First-principles data

Task: estimate the r²SCAN result for a Ga atom (bonded to 4 O; to 5 O without the defect; 2.20 Å from the defect) at an O vacancy holding one H (charge +1; as H on metal; the missing O was bonded to 1 In, 2 Ga and 1 Zn; nearest metals Ga at 1.9 Å, Ga at 2.2 Å, In at 2.3 Å, Zn at 2.5 Å and Ga at 3.0 Å) in amorphous InGaZnO4 of low density (4.75 g/cm³) (remark: such values missed their lab check; a learned potential made the glass).
Answer: C_Q(⁷¹Ga) -27.0 MHz and electric-field-gradient (EFG) asymmetry η 0.63